DFT results

outward O diffusion at TiSi(210) (Si/Ti termination), axes b < c < a, the most weakly bound atom of an adsorbed layer of 10.3 O atoms/nm² (10 per cell), with the others left on the surface, from its most stable site up to 2.15 Å deep to that on the surface; r2SCAN+rVV10 + harmonic transition-state theory on rescaled rev-vdW-DF2 geometries and vibrations (remark: not checked against measurements); rate constant at 200 °C expressed as log₁₀(k/s⁻¹) 1.4; rate constant at 300 °C expressed as log₁₀(k/s⁻¹) 3.5; rate constant at 400 °C expressed as log₁₀(k/s⁻¹) 4.9
N diffusion into the Si-terminated ZrSi2(021) surface, axes c < a < b, the most weakly bound atom of an adsorbed layer of 4.9 N atoms/nm² (3 per cell), with the others left on the surface, from its most stable site up to 2.58 Å deep to that 2.58 to 5.16 Å deep; r2SCAN+rVV10 + harmonic transition-state theory on rescaled rev-vdW-DF2 geometries and vibrations (remark: not checked against measurements; a lower route may have been missed); rate constant at 200 °C expressed as log₁₀(k/s⁻¹) -13.4; rate constant at 300 °C expressed as log₁₀(k/s⁻¹) -8.8; rate constant at 400 °C expressed as log₁₀(k/s⁻¹) -5.5
O diffusion into the Cu(111) surface, the most weakly bound atom of an adsorbed layer of 5.9 O atoms/nm² (3 per cell), with the others left on the surface, from its most stable site on the surface to that up to 2.15 Å deep; r2SCAN+rVV10 + harmonic transition-state theory on rescaled rev-vdW-DF2 geometries and vibrations (remark: not checked against measurements; rough, as the saddle is mainly a motion of other atoms; the saddle leads to a state with another adatom moved); rate constant at 200 °C expressed as log₁₀(k/s⁻¹) 1.3; rate constant at 300 °C expressed as log₁₀(k/s⁻¹) 3.4; rate constant at 400 °C expressed as log₁₀(k/s⁻¹) 4.9
inward O transport at the δ-Ni2Si(100) surface terminated by Ni, axes b < a < c, the most weakly bound atom of an adsorbed layer of 9.6 O atoms/nm² (5 per cell), with the others left on the surface, from its most stable site on the surface to that up to 2.15 Å deep; rev-vdW-DF2 + harmonic transition-state theory (remark: not checked against measurements; metastable, as a structure with another adatom moved lies lower; magnetic, but relaxed without spin; the highest saddle may be that of a move along the surface; the saddle leads to a state with another adatom moved); rate constant at 200 °C expressed as log₁₀(k/s⁻¹) 6.3; rate constant at 300 °C expressed as log₁₀(k/s⁻¹) 7.5; rate constant at 400 °C expressed as log₁₀(k/s⁻¹) 8.4
Al3O3N (amorphous), reaction Al-O + NH3 → Al-NH2 + H-O of one molecule with one Al-O bond, at one 1.78 Å bond picked for a low transition state and for a low product, with the attacked Al bonded to 4 O and 1 N, and the leaving O to 3 Al at angles of 131° and 134° to the bond; transition-state theory on r2SCAN+rVV10 (remark: not checked against measurements; a learned potential made the glass; other bonds change too; the search is unsure in glasses with a metal; includes the molecule's move from another atom, where it may react more easily; the attacked bond doesn't fully break; no tunnelling or back reaction); log10 of the rate constant in s⁻¹ from the pre-reaction complex at 400 °C 8.7; log10 of the rate constant in s⁻¹ from the pre-reaction complex at 900 °C 10.7
non-crystalline SiBCN with 8 atom % H (represented by Si28B24N54C8H10), reaction B-C + HBr → B-Br + H-C of one molecule with one B-C bond, at one 1.57 Å bond picked as typical, with the attacked B bonded to 2 N and 1 C, and the leaving C to 2 B and 2 Si at angles of 108°, 113° and 114° to the bond; transition-state theory on r2SCAN+rVV10 (remark: not checked against measurements; the glass is a bond-switching model; other bonds change too; this glass's gap and easiest reactions may be those of defects; may be several orders of magnitude too high; no tunnelling or back reaction); log10 of the rate constant in s⁻¹ from the pre-reaction complex at 25 °C -9.5; log10 of the number of reactions per bond per second at 25 °C when equilibrated with the gas at 1 bar -56.0
O diffusion into the Ru(10-11) surface, 1.5 O atoms/nm², from its most stable site up to 2.15 Å deep to that 2.15 to 4.3 Å deep; RPBE + harmonic transition-state theory on rescaled rev-vdW-DF2 geometries and vibrations (remark: the same calculation in rev-vdW-DF2 missed its lab check); rate constant at 200 °C expressed as log₁₀(k/s⁻¹) -10.2; rate constant at 300 °C expressed as log₁₀(k/s⁻¹) -6.1; rate constant at 400 °C expressed as log₁₀(k/s⁻¹) -3.3
Hf2Si2O5N2 (amorphous), reaction Hf-O + H2 → Hf-H + H-O of one molecule with one Hf-O bond, at one 2.33 Å bond picked as typical, with the attacked Hf bonded to 5 O and 2 N, and the leaving O to 1 Si and 2 Hf at angles of 87° and 108° to the bond; transition-state theory on r2SCAN+rVV10 (remark: not checked against measurements; a learned potential made the glass; may be several orders of magnitude too high; the search is unsure in glasses with a metal; includes the molecule's move from another atom, where it may react more easily; the attacked bond doesn't fully break; no tunnelling or back reaction); log10 of the rate constant in s⁻¹ from the pre-reaction complex at 25 °C -9.4
outward diffusion of B at the TiN(100) surface, 1.4 B atoms/nm², from its most stable site up to 2.15 Å deep to that on the surface; BEEF-vdW + harmonic transition-state theory on rescaled rev-vdW-DF2 geometries and vibrations (remark: not checked against measurements; magnetic, but relaxed without spin; the highest saddle may be that of a move along the surface; the saddle leads to a state with a displaced host atom); rate constant at 200 °C expressed as log₁₀(k/s⁻¹) 9.2; rate constant at 300 °C expressed as log₁₀(k/s⁻¹) 9.9; rate constant at 400 °C expressed as log₁₀(k/s⁻¹) 10.4
O diffusion into the Al/Ru-terminated RuAl(110) surface, the most weakly bound atom of an adsorbed layer of 10.5 O atoms/nm² (8 per cell), with the others left on the surface, from its most stable site on the surface to that up to 2.15 Å deep; RPBE + harmonic transition-state theory on rescaled rev-vdW-DF2 geometries and vibrations (remark: not checked against measurements; the saddle leads to a state with another adatom moved); rate constant at 200 °C expressed as log₁₀(k/s⁻¹) -1.6; rate constant at 300 °C expressed as log₁₀(k/s⁻¹) 0.9; rate constant at 400 °C expressed as log₁₀(k/s⁻¹) 2.7
N diffusion into the Nb(110) surface, 1.6 N atoms/nm², from its most stable site up to 2.15 Å deep to that 2.15 to 4.3 Å deep; r2SCAN+rVV10 + harmonic transition-state theory on rescaled rev-vdW-DF2 geometries and vibrations (remark: the same calculation in rev-vdW-DF2 missed its lab check); rate constant at 200 °C expressed as log₁₀(k/s⁻¹) -4.0; rate constant at 300 °C expressed as log₁₀(k/s⁻¹) -1.0; rate constant at 400 °C expressed as log₁₀(k/s⁻¹) 1.1
As2Se3 (amorphous), reaction As-Se + HF → As-F + H-Se of one molecule with one As-Se bond, at one 2.41 Å bond picked for a low transition state, with the attacked As bonded to 3 Se, and the leaving Se to 2 As at an angle of 89° to the bond; transition-state theory on r2SCAN+rVV10 (remark: not checked against measurements; a learned potential made the glass; may be several orders of magnitude too high; no tunnelling or back reaction); log10 of the rate constant in s⁻¹ from the pre-reaction complex at 25 °C -2.7; log10 of the number of reactions per bond per second at 25 °C when equilibrated with the gas at 1 bar -2.8
C96H54 model of a-C:H at 36 at% H, reaction C-C + HBr → C-Br + H-C of one molecule with one C-C bond, at one 1.58 Å bond picked for a low transition state, with the attacked C bonded to 4 C, and the leaving C to 1 H and 2 C at angles of 110° and 125° to the bond; transition-state theory on r2SCAN+rVV10 (remark: not checked against measurements; the glass is a bond-switching model; may be several orders of magnitude too high; the molecule is no longer intact at the start; a higher saddle may lie on the way; no tunnelling or back reaction); log10 of the rate constant in s⁻¹ from the pre-reaction complex at 25 °C -19.5
outward migration of atomic fluorine at the silicon-terminated (10-12) surface of TaSi2, the most weakly bound atom of an adsorbed layer of 9.8 F atoms/nm² (10 per cell), with the others left on the surface, from its most stable site up to 2.15 Å deep to that on the surface; rev-vdW-DF2 + harmonic transition-state theory (remark: not checked against measurements; the layer reconstructs the surface, and other reconstructions may be lower; metastable, as a structure with a displaced host atom lies over 1 eV lower; the saddle leads to a state with another adatom moved); rate constant at 200 °C expressed as log₁₀(k/s⁻¹) 10.8; rate constant at 300 °C expressed as log₁₀(k/s⁻¹) 11.1; rate constant at 400 °C expressed as log₁₀(k/s⁻¹) 11.4
outward diffusion of B at the Si/Ti-terminated Ti5Si3(0001) surface, 2.1 B atoms/nm², from its most stable site 2.15 to 4.3 Å deep to that up to 2.15 Å deep; RPBE + harmonic transition-state theory on rescaled rev-vdW-DF2 geometries and vibrations (remark: not checked against measurements); rate constant at 200 °C expressed as log₁₀(k/s⁻¹) -19.7; rate constant at 300 °C expressed as log₁₀(k/s⁻¹) -14.0; rate constant at 400 °C expressed as log₁₀(k/s⁻¹) -9.9
WO3 (amorphous), reaction W-O + HF → W-F + H-O of one molecule with one W-O bond, at one 1.71 Å bond picked for a low transition state, with the attacked W bonded to 5 O, and the leaving O to 1 W; transition-state theory on r2SCAN+rVV10 (remark: not checked against measurements; a learned potential made the glass; its cells are open ones, with large voids; may be several orders of magnitude too high; the search is unsure in glasses with a metal; rough, as the saddle's unstable mode wasn't resolved; the attacked bond doesn't fully break; a higher saddle may lie on the way; no tunnelling or back reaction); log10 of the rate constant in s⁻¹ from the pre-reaction complex at 25 °C 10.9; log10 of the number of reactions per bond per second at 25 °C when equilibrated with the gas at 1 bar 10.9
outward O diffusion at the RhSi(011) surface (MnP structure, Si termination), axes b < a < c, the most weakly bound atom of an adsorbed layer of 5.1 O atoms/nm² (4 per cell), with the others left on the surface, from its most stable site up to 2.15 Å deep to that on the surface; rev-vdW-DF2 + harmonic transition-state theory (remark: not checked against measurements; the saddle leads to a state with a displaced host atom); rate constant at 200 °C expressed as log₁₀(k/s⁻¹) 5.1; rate constant at 300 °C expressed as log₁₀(k/s⁻¹) 6.4; rate constant at 400 °C expressed as log₁₀(k/s⁻¹) 7.4
H diffusion into the Mo(100) surface, 1.3 H atoms/nm², from its most stable site up to 2.15 Å deep to that 2.15 to 4.3 Å deep, no tunneling; BEEF-vdW + harmonic transition-state theory on rescaled rev-vdW-DF2 geometries and vibrations (remark: the same calculation in rev-vdW-DF2 missed its lab check); rate constant at 200 °C expressed as log₁₀(k/s⁻¹) 9.5; rate constant at 300 °C expressed as log₁₀(k/s⁻¹) 10.2; rate constant at 400 °C expressed as log₁₀(k/s⁻¹) 10.6
outward N diffusion at NiSi(010) (Ni/Si termination), axes b < a < c, the most weakly bound atom of an adsorbed layer of 5.2 N atoms/nm² (3 per cell), with the others left on the surface, from its most stable site up to 2.15 Å deep to that on the surface; r2SCAN+rVV10 + harmonic transition-state theory on rescaled rev-vdW-DF2 geometries and vibrations (remark: not checked against measurements); rate constant at 200 °C expressed as log₁₀(k/s⁻¹) 11.3; rate constant at 300 °C expressed as log₁₀(k/s⁻¹) 11.7; rate constant at 400 °C expressed as log₁₀(k/s⁻¹) 11.9
O diffusion toward the bulk at the Mo/Si-terminated (110) face of MoSi2 in its tetragonal form, the most weakly bound atom of an adsorbed layer of 5.6 O atoms/nm² (3 per cell), with the others left on the surface, from its most stable site on the surface to that up to 2.15 Å deep; RPBE + harmonic transition-state theory on rescaled rev-vdW-DF2 geometries and vibrations (remark: not checked against measurements; the saddle leads to a state with another adatom moved); rate constant at 200 °C expressed as log₁₀(k/s⁻¹) -9.0; rate constant at 300 °C expressed as log₁₀(k/s⁻¹) -5.2; rate constant at 400 °C expressed as log₁₀(k/s⁻¹) -2.4
a-SiO2 (1 OH per 6 Si, Si36O75H6 supercell), reaction Si-O + HBr → Si-Br + H-O of one molecule with one Si-O bond, at one 1.61 Å bond picked as typical, with the attacked Si bonded to 4 O, and the leaving O to 2 Si at an angle of 170° to the bond; transition-state theory on r2SCAN+rVV10 (remark: not checked against measurements; the glass is a bond-switching model; may be several orders of magnitude too high; rough, as the saddle's unstable mode wasn't resolved; the attacked bond doesn't fully break; a higher saddle may lie on the way; no tunnelling or back reaction); log10 of the rate constant in s⁻¹ from the pre-reaction complex at 25 °C -24.2; log10 of the number of reactions per bond per second at 25 °C when equilibrated with the gas at 1 bar -28.3
inward diffusion of C at the Al-terminated γ-TiAl(110) surface, indices of the four-atom cell, 1.5 C atoms/nm², from its most stable site on the surface to that up to 2.15 Å deep; rev-vdW-DF2 + harmonic transition-state theory (remark: not checked against measurements); rate constant at 200 °C expressed as log₁₀(k/s⁻¹) -0.2; rate constant at 300 °C expressed as log₁₀(k/s⁻¹) 2.1; rate constant at 400 °C expressed as log₁₀(k/s⁻¹) 3.8
O diffusion into the Al-terminated NiAl(100) surface, 1.5 O atoms/nm², from its most stable site up to 2.15 Å deep to that 2.15 to 4.3 Å deep; RPBE + harmonic transition-state theory on rescaled rev-vdW-DF2 geometries and vibrations (remark: not checked against measurements); rate constant at 200 °C expressed as log₁₀(k/s⁻¹) 7.5; rate constant at 300 °C expressed as log₁₀(k/s⁻¹) 8.4; rate constant at 400 °C expressed as log₁₀(k/s⁻¹) 9.1
ZrSiO4 (amorphous), reaction Si-O + H2 → Si-H + H-O of one molecule with one Si-O bond, at one 1.65 Å bond picked as typical, with the attacked Si bonded to 4 O, and the leaving O to 1 Si and 2 Zr at angles of 98° and 139° to the bond; transition-state theory on r2SCAN+rVV10 (remark: not checked against measurements; a learned potential made the glass; may be several orders of magnitude too high; the search is unsure in glasses with a metal; includes the molecule's move from another atom, where it may react more easily; the attacked bond doesn't fully break; no tunnelling or back reaction); log10 of the rate constant in s⁻¹ from the pre-reaction complex at 25 °C -26.9